Computed values

## ordered ZnSe$_{0.25}$S$_{0.75}$ (P$\bar{4}$3m, no. 215)
HSEsol results
remark: doubtful: it includes the strain energy of another functional's geometry
ΔE$_{mix}$ vs. F$\bar{4}$3m ZnS and F$\bar{4}$3m ZnSe: 7.247 meV/atom

## CuPt-ordered Ga$_{0.5}$Al$_{0.5}$As (R3m, no. 160), (11$\bar{2}$0)-oriented surface, 8.1 Å thick layer
HSE06@PBE results
ionization potential (IP): 5.52 eV

## Co-Fe compound CoFe (Cmmm, no. 65), (010)-oriented surface, 10.1 Å thick layer
PET-OMat-S (machine-learned potential) results
surface formation energy: 2.30 J/m^2

## RhO$_2$ (rhodium oxide) (P4$_2$/mnm, no. 136), neutral native O interstitial, 24-atom supercell
GGA-PBEsol results
largest displacement of a host atom: 0.677 Å

## InGa$_2$AlSb$_4$ (indium gallium aluminum antimonide) (P3m1, no. 156)
PET-MAD-S 1.6+D3(BJ) (machine-learned potential) results
elastic stiffness coefficient c$_{44}$: 20.88 GPa
isotropic Poisson ratio (VRH): 0.275
H$_V$ (empirical estimate): 3.940 GPa
longitudinal acoustic velocity (polycrystalline average): 3.977 km s⁻¹
shear sound speed (polycrystalline): 2.217 km s⁻¹
θ$_D$^el: 236.4 K

## RhBi, (10-10) film, about 7 Å thick, with Mg for the outermost Bi
GGA-PBEsol results
work function Φ: 3.89 eV

## ScInN2, (11-20) film, about 7 Å thick, with Ga for the outermost Sc
GGA-PBEsol results
EA: 4.38 eV

## Mo-Pt-Au compound Mo$_2$Pt$_3$Au$_3$ (P4mm, no. 99)
GGA-PBE results
bulk elastic modulus: 201 GPa

## TiSn$_2$S$_4$Se$_2$ (Cm, no. 8), Cl substituting for Se (next to 1 Sn and 2 Ti), doped with 25% chlorine
PBE+D3(BJ) results
lattice parameter a: 13.19 Å
lattice parameter b: 3.617 Å
unit cell dimension c: 8.773 Å
doped-site bond distance d$_{avg}$, averaged over the 3 nearest neighbours: 2.677 Å
relative change in volume per atom: 0.910 %

## L12 Ni3Fe (Pm-3m), (111) surface, 6.0 Å film
SevenNet-l3i5 (machine-learned potential) results
surface formation energy: 2.12 J/m^2

## SnPbS$_2$ (tin lead sulfide) (P4/mmm, no. 123), (110)-oriented surface, 11.8 Å thick layer
vdW-DF-cx results
remark: doubtful: it includes the strain energy of another functional's geometry
surface formation energy: 0.32 J/m^2

## CoNiGeSi (P2$_1$/m, no. 11)
MACE-MPA-0 (machine-learned potential) results
bulk elastic modulus: 162 GPa